Calculated properties

Ni5O8 [R-3m], neutral Cu interstitial, 26-atom cell | DFT-PBEsol (remark: doubtful: a reported test of magnetic order or of stability may not show what is said of it) | M_tot per cell 0.613 μ_B